Simulation summary

crystal, space group, system, method, remark, result, expt.
C8H6Cl4, P-1, on the lattice of C8H6Br4, r²SCAN+D3(BJ), doubtful, harmonic average of the effective mass of holes over crystal directions 4.198 m_0, -
monoclinic TeAsI, P21/m, "+2.4% equibiaxial strain in (100), other strain components zero", DFT (LDA), -, harmonic average of the effective mass of holes over crystal directions 0.956 m_0, -
monoclinic C6Br6, P21/c, "+1.5% equibiaxial strain in (100), other strain components zero", N12, -, harmonic average of the effective mass of holes over crystal directions 2.628 m_0, -
C6H5IN2, P-1, -, MGGAC, doubtful, harmonic average of the effective mass of holes over crystal directions 3.823 m_0, -
cubic SrPtF6, Fm-3m, ε_biax = +1.5% in the (001) plane, DFT-HSE06, doubtful, harmonic average of the effective mass of holes over crystal directions 6.335 m_0, -
monoclinic MgSnSi2O7, C2, -, DFT-PBEsol, doubtful, harmonic average of the effective mass of holes over crystal directions 2.221 m_0, -
rhombohedral SrSnF6, R-3m, -, DFT (LDA), -, harmonic average of the effective mass of holes over crystal directions 2.675 m_0, -
orthorhombic B4PAsSb2, Pmm2, -, TM, doubtful: the gap is so narrow that the bands may be inverted, harmonic average of the effective mass of holes over crystal directions 0.235 m_0, -
hexagonal silica (SiO2), P6322, -2.4% [0001] uniaxial strain, r²SCAN+D4, -, harmonic average of the effective mass of holes over crystal directions 1.640 m_0; strain-induced change in total energy 6.737 meV atom⁻¹; longitudinal stress in uniaxial tension (+) or compression (−) -5.552 GPa, -
wolframite-type scandium tantalate, -, +2.4% [010] uniaxial strain, vdW-DF-C09, doubtful, harmonic average of the effective mass of holes over crystal directions 2.048 m_0, -
cubic ZnN2O6, Pa-3, -, DFT-PBEsol, -, harmonic average of the effective mass of holes over crystal directions 3.445 m_0, -
monoclinic tantalum pentoxide (Ta2O5), C2/m, -, DFT (LDA), doubtful, harmonic average of the effective mass of holes over crystal directions 2.117 m_0, -
monoclinic Ti3Ni3PtBi4, Cm, -, DFT-PBEsol, doubtful: the gap is so narrow that the bands may be inverted, harmonic average of the effective mass of holes over crystal directions 0.727 m_0, -
C7H7ClO4, P-1, at 0.5 GPa, rVV10, doubtful: two programs disagree under rVV10, harmonic average of the effective mass of holes over crystal directions 4.512 m_0, -
Ba3SrGe2O6, P-3m1, -1% biaxial strain in the (10-10) plane, rSCAN, -, harmonic average of the effective mass of holes over crystal directions 1.070 m_0, -
monoclinic indium disilicate (In2Si2O7), C2/m, ε_biax = -3% in the (010) plane, DFT-HSE06, doubtful, harmonic average of the effective mass of holes over crystal directions 2.243 m_0, -
orthorhombic MgHgZn3S5, Imm2, -, DFT-PBEsol, -, harmonic average of the effective mass of holes over crystal directions 0.446 m_0, -
Ni2Se3, Cmcm, -, r²SCAN+rVV10, doubtful, harmonic average of the effective mass of holes over crystal directions 2.619 m_0, -
C18H15NO2, P21, at 1.5 GPa, rVV10, doubtful, harmonic average of the effective mass of holes over crystal directions 4.437 m_0, -
ilmenite-type zinc metatitanate, R-3, -0.5% [0001] uniaxial strain, revTPSS, doubtful, harmonic average of the effective mass of holes over crystal directions 1.407 m_0, -
triclinic CaMg2CdTe3Se, P1, -, DFT-PBEsol, -, harmonic average of the effective mass of holes over crystal directions 0.397 m_0; ΔE relative to the Immm configuration 2.088 meV atom⁻¹, -
tetragonal SrMg2P2, I4/mmm, with the lattice vectors of BaMg2P2, DFT-r2SCAN, -, harmonic average of the effective mass of holes over crystal directions 0.536 m_0, -
orthorhombic RbHg2AlTe4, I222, -, DFT (LDA), -, harmonic average of the effective mass of holes over crystal directions 0.663 m_0, -
TlC4O2F2, P-1, +0.75% uniaxial strain along [010], DFT-PBEsol, doubtful, harmonic average of the effective mass of holes over crystal directions 2.907 m_0, -
hexagonal boron phosphide (BP), P63/mmc, "+1.5% equibiaxial strain in (0001), other strain components zero", GFN1-xTB (tight binding), doubtful, harmonic average of the effective mass of holes over crystal directions 0.536 m_0, -
Sn2SiSe3S, Cc, -, DFT (LDA), -, harmonic average of the effective mass of holes over crystal directions 0.716 m_0, -
hexagonal KIrS2, P63/mmc, -, SCAN, -, harmonic average of the effective mass of holes over crystal directions 0.912 m_0, -
trigonal Ce2HfO6, P-3m1, "-3% strain along the [0001] axis, no transverse cell relaxation", DFT (LDA), -, harmonic average of the effective mass of holes over crystal directions 1.578 m_0; strain-induced change in total energy 12.21 meV atom⁻¹; longitudinal stress in uniaxial tension (+) or compression (−) -10.59 GPa, -
rhombohedral cadmium sulfide (CdS), R3m, -, DFT (LDA), -, harmonic average of the effective mass of holes over crystal directions 0.329 m_0, CdS (P63mc): hole mass = 0.8 m_e (density-of-states)
monoclinic Cs2Ag3I2Br3, C2/m, -, DFT (LDA), doubtful, harmonic average of the effective mass of holes over crystal directions 1.180 m_0, -
β-TaNO, P21/c, at 15 GPa, DFT-HSE06, doubtful, harmonic average of the effective mass of holes over crystal directions 1.282 m_0, -
orthorhombic yttrium tantalate (YTaO4), Cmc21, -3% [001] uniaxial strain, DFT-PBEsol, -, harmonic average of the effective mass of holes over crystal directions 1.929 m_0; strain-induced change in total energy 7.868 meV atom⁻¹; longitudinal stress in uniaxial tension (+) or compression (−) -6.154 GPa, -